## WCu<sub>5</sub> (P6<sub>3</sub>22, no. 182)
PBEsol results
bulk modulus: 192 GPa

## PdPtBr<sub>4</sub>, isolated sheet
PBEsol results
computed band gap: 1.29 eV

## RuTiO<sub>4</sub> (010) (Cmmm, no. 65), 13.3 Å thick film
WC results
density of states within about 0.2 eV of the Fermi level: 0.587 states/eV per atom
spin polarisation near the Fermi level: -16.00 %
largest spin moment on one atom: 0.846 μB

## Cr<sub>3</sub>CuC (Pm-3m, no. 221)
r2SCAN results
highest zone-centre vibration of the computed cell: 812.5 cm⁻¹

## GaAl2PAs2 (P3m1), (11-20) surface, 5.9 Å film
HSE06@PBE results
computed band gap: 0.96 eV

## MgZn3S2Te2 (P3m1), (11-20) surface, 8.3 Å film
PBE results
surface energy: 0.23 J/m²

## Bi2Sb2Se3Te3 (C2/m), sheet, 1 layer
PET-MAD-S 1.6+D3(BJ) (machine-learned potential) results
cleavage energy: 0.35 J/m²

## ordered Hg<sub>0.5</sub>Cd<sub>0.5</sub>S (10-10) (P6<sub>3</sub>mc, no. 186), 7.2 Å thick film
HSE06@PBE results
ionization potential: 6.26 eV

## BiSbSeTe<sub>2</sub> (P2/m, no. 10), isolated sheet, 1 layer thick
PBE+D3(BJ) results
ionization potential: 5.08 eV

## Co2ZnSn (P4/mmm)
MACE-MPA-0 (machine-learned potential) results
volume: 13.5 Å³ per atom

## Sn6Ge5Si (P1), neutral H interstitial, 24-atom cell, from the pure elements
rev-vdW-DF2 results
remark: doubtful: it includes the strain energy of another functional's geometry
defect formation energy: 1.19 eV

## CaF2 (Pnma)
PET-MAD-S 1.6+D3(BJ) (machine-learned potential) results
energy of formation: -4.28 eV per atom
experiment: CaF2 (fluorite, Fm-3m): formation enthalpy = -1219.6 kJ/mol (298 K)

## SnSiO4 (C2221)
PBEsol results
energy of formation: -2.05 eV per atom

## ZrTi<sub>2</sub>N<sub>3</sub> (110) (I4/mmm, no. 139), 8.7 Å thick film
LDA results
density of states within about 0.2 eV of the Fermi level: 0.493 states/eV per atom

## Hf<sub>2</sub>ZrS<sub>4</sub>Se<sub>2</sub> (C2/m, no. 12), neutral Se-on-Hf antisite defect (Se<sub>Hf</sub>), 27-atom supercell
r2SCAN+D3(BJ) results
mean outward shift of the defect site's first shell of neighbours: 0.003 Å
largest shift of a host atom: 0.092 Å

## zincblende Si<sub>0.5</sub>Ge<sub>0.5</sub>
MS2 results
computed band gap: 0.96 eV
experiment: Si0.5Ge0.5 (alloy, amorphous): optical gap = 1.45 eV (film, hydrogenated a-Si,Ge:H, about 50 at.% Ge, glow discharge, Tauc plot)

## ordered Sn<sub>0.25</sub>Ge<sub>0.25</sub>Si<sub>0.5</sub>O<sub>2</sub> (P1, no. 1)
PBE results
density: 3.168 g/cm³
mean distance to the nearest neighbour: 1.691 Å
lattice constant a: 5.146 Å
lattice constant b: 5.157 Å
lattice constant c: 7.415 Å
mean distance from Sn to its 4 nearest neighbours: 1.965 Å

## Hf2Sn2TeS3Se4, sheet
PBEsol results
electron affinity: 5.79 eV

## Na<sub>2</sub>CuInP<sub>2</sub>, (001)-cut slab, slab thickness of about 7 Å
r2SCAN+D3(BJ) results
electron affinity: 1.79 eV

## ordered In<sub>0.5</sub>Ga<sub>0.5</sub>AlO<sub>3</sub> (R3, no. 146), Si substituting for Al (Si<sub>Al</sub>) (site 2 of 2), 1/8 substitution
PET-OMat-S (machine-learned potential) results
substitution energy: 2.03 eV

## Zr<sub>4</sub>C<sub>3</sub>N (11-20) (R-3m, no. 166), 6.6 Å thick film
PET-OMAD-S (machine-learned potential) results
surface energy: 3.21 J/m²

## AgCu<sub>5</sub>Sn<sub>2</sub> (Pmm2, no. 25)
PBE results
density of states within about 0.4 eV of the Fermi level: 0.262 states/eV per atom

## Sn3PtSe8 (C2/m), sheet, 1 layer
rev-vdW-DF2 results
electron affinity: 5.07 eV

## ordered W<sub>0.25</sub>Mo<sub>0.75</sub>Se<sub>0.25</sub>Te<sub>1.75</sub> (P3m1, no. 156), As substituting for Te (As<sub>Te</sub>) (site 5 of 7), 1/28 substitution
r2SCAN+rVV10 results
remark: doubtful: the moment doesn't fit the electron count, so bands are partly filled on this k-mesh
net spin moment of the cell: 0.875 μB
largest spin moment on one atom: 0.127 μB

## Li<sub>2</sub>CaSiO<sub>4</sub> (100) (I-42m, no. 121), 12.6 Å thick film
BLYP+D3(BJ) results
remark: doubtful: it includes the strain energy of another functional's geometry
surface energy: 1.82 J/m²

## NiS (Fm-3m, no. 225)
LDA results
remark: doubtful: it includes the strain energy of another functional's geometry
energy of formation: -0.41 eV per atom
experiment: NiS (millerite, R3m): formation enthalpy = -82 kJ/mol (298.15 K)

## CaMgO<sub>4</sub> (001) (P2<sub>1</sub>/c, no. 14), 5.2 Å thick film
HSE06@PBE results
ionization potential: 6.03 eV

## ZrPt2Se2S4, sheet
MS2 results
ionization potential: 6.11 eV

## NiGa<sub>2</sub>S<sub>4</sub> (C2/m, no. 12), neutral S vacancy defect (Vac<sub>S</sub>) (4-fold site), 28-atom supercell, elemental reference states
LDA results
remark: doubtful: it includes the strain energy of another functional's geometry
defect formation energy: 1.76 eV

## B<sub>4</sub>Al<sub>4</sub>P<sub>6</sub>SbAs (Imm2, no. 44)
PBE results
remark: doubtful: the gap is so narrow that the bands may be crossed or inverted
computed band gap: 0.09 eV

## ordered Ta<sub>0.5</sub>Nb<sub>0.5</sub>N (Cmc2<sub>1</sub>, no. 36), Ti substituting for Ta (Ti<sub>Ta</sub>), 1/8 substitution
r2SCAN results
substitution energy: -0.47 eV

## GaAl<sub>2</sub>B<sub>2</sub>N<sub>5</sub> (Cm, no. 8), Mg substituting for Al (Mg<sub>Al</sub>) (site 1 of 2), 25% Mg doping
PBEsol results
lattice constant a: 15.14 Å
lattice constant b: 2.842 Å
lattice constant c: 4.247 Å
mean distance from the doped site to its 4 nearest neighbours: 2.000 Å
change in volume per atom: 1.633 %